DFT results

Calculations on Ti on Hf's site next to a vacancy of O in HfSiO4 [I41/amd] (charge -1, spin 1/2, about Cs symmetry, nucleus: Si with 3 O at 1.68 to 1.69 Å, 3.37 Å from the atom with the most spin) with HSE (remark: the isotropic part lacks core polarization) yield a ²⁹Si A-tensor principal component of least magnitude of 35.9 MHz, an intermediate-magnitude principal value of the ²⁹Si hyperfine tensor of 35.9 MHz and a ²⁹Si HF tensor principal value Aii (largest in magnitude) of 39.3 MHz.

Calculations on the silicon–yttrium complex (Si(Zr)–Y(Zr)) in monoclinic ZrO2 (charge 0, spin 1/2, about C1 symmetry, nucleus: Si with 4 O at 1.63 to 1.69 Å, part of the defect, 3.23 Å from the atom with the most spin) with HSE (remark: a lower, rearranged state exists; the isotropic part lacks core polarization) yield a ²⁹Si A-tensor principal component of least magnitude of 0.21 MHz, an intermediate-magnitude principal value of the ²⁹Si hyperfine tensor of 1.03 MHz and a ²⁹Si HF tensor principal value Aii (largest in magnitude) of 1.09 MHz.

With HSE, we obtain for Hf on Si's site next to S on O's site in alpha-quartz SiO2 [P3221] (charge -1, spin 1/2, about C1 symmetry, nucleus: Si with 3 O at 1.64 to 1.66 Å and 1 S at 2.06 Å, 3.03 Å from the atom with the most spin) (remark: this charge is never the stable one; the isotropic part lacks core polarization) a ²⁹Si A-tensor principal component of least magnitude of -20.6 MHz, an intermediate-magnitude principal value of the ²⁹Si hyperfine tensor of -21.7 MHz and a ²⁹Si HF tensor principal value Aii (largest in magnitude) of -60.8 MHz.

With HSE, we obtain for the phosphorus–oxygen complex (P(C)–O(i)) in 4H-SiC (4H polytype, charge 0, spin 1/2, on the quasi-cubic site of C, about C1 symmetry, nucleus: Si with 4 C at 1.91 to 1.93 Å, 3.18 Å from the atom with the most spin) (remark: this charge is never the stable one; probably depends on the cell's size; sensitive to the k-mesh; the isotropic part lacks core polarization) a ²⁹Si A-tensor principal component of least magnitude of -48.9 MHz, an intermediate-magnitude principal value of the ²⁹Si hyperfine tensor of -49.2 MHz and a ²⁹Si HF tensor principal value Aii (largest in magnitude) of -50.2 MHz.

Calculations on the gold–antimony complex (Au(Si)–Sb(Si)) in c-Si (charge -1, spin 1/2, about Cs symmetry, nucleus: Si with 3 Si at 2.32 to 2.37 Å and 1 Au at 2.37 Å, 2.37 Å from the atom with the most spin, mean of 2 alike) with HSE (remark: the isotropic part lacks core polarization) yield a ²⁹Si A-tensor principal component of least magnitude of -86.9 MHz, an intermediate-magnitude principal value of the ²⁹Si hyperfine tensor of -88.4 MHz and a ²⁹Si HF tensor principal value Aii (largest in magnitude) of -153 MHz.

Calculations on the carbon–titanium complex (C(Si)–Ti(Si)) in β-Si3N4 [P6_3/m, no. 176] (charge -1, spin 1/2, about Cs symmetry, nucleus: Si with 4 N at 1.68 to 1.76 Å, 3.01 Å from the atom with the most spin, mean of 2 alike) with HSE (remark: the isotropic part lacks core polarization) yield a ²⁹Si A-tensor principal component of least magnitude of -8.09 MHz, an intermediate-magnitude principal value of the ²⁹Si hyperfine tensor of -9.29 MHz and a ²⁹Si HF tensor principal value Aii (largest in magnitude) of -9.42 MHz.

With HSE, we obtain for the germanium–silicon complex (Ge(Al)–Si(Al)) in wurtzite AlN (charge -1, spin 1/2, about Cs symmetry, nucleus: Si with 4 N at 1.68 to 1.81 Å, part of the defect, 3.47 Å from the atom with the most spin) (remark: this charge is never the stable one; the isotropic part lacks core polarization) a ²⁹Si A-tensor principal component of least magnitude of -1.54 MHz, an intermediate-magnitude principal value of the ²⁹Si hyperfine tensor of 1.69 MHz and a ²⁹Si HF tensor principal value Aii (largest in magnitude) of 2.18 MHz.

Calculations on the aluminum–oxygen complex (Al(Si)–O(N)) in Si2N2O [Cmc2_1, no. 36] (charge -1, spin 1/2, about C1 symmetry, nucleus: Si with 1 O at 1.62 Å and 2 N at 1.74 to 1.75 Å, with the most spin) with HSE (remark: this charge is never the stable one; the isotropic part lacks core polarization) yield a ²⁹Si A-tensor principal component of least magnitude of -857 MHz, an intermediate-magnitude principal value of the ²⁹Si hyperfine tensor of -857 MHz and a ²⁹Si HF tensor principal value Aii (largest in magnitude) of -1036 MHz.